Simulation summary

Q: What does r²SCAN+rVV10 give for Ba3As2S7 in C2/c?
A: The valence-band separation Ev1 − Ev2 is 0.00 eV.

Task: estimate the r²SCAN result for Li₃ErSc₂Se₆ in C2/m.
Answer: valence-band separation Ev1 − Ev2 0.00 eV

Task: estimate the r²SCAN result for Li₈N₂Te in I4₁md.
Answer: valence-band separation Ev1 − Ev2 0.00 eV

Q: What does r²SCAN+rVV10 give for Rb₂Mg₂BiSb in P4mm?
A: The valence-band separation Ev1 − Ev2 is 0.00 eV.

Q: What does r²SCAN+rVV10 give for KPb₂LaBr₈ in P2/m?
A: The valence-band separation Ev1 − Ev2 is 0.05 eV.

Q: What does r²SCAN give for TmCu₃S₃ in R3̄?
A: The valence-band separation Ev1 − Ev2 is 0.00 eV.

Task: estimate the r²SCAN+rVV10 result for KCaSbCl₆ in P312.
Answer: valence-band separation Ev1 − Ev2 1.17 eV

Task: estimate the r²SCAN+rVV10 result for Cs₂ThSnTe₄ in P2/m.
Answer: valence-band separation Ev1 − Ev2 0.64 eV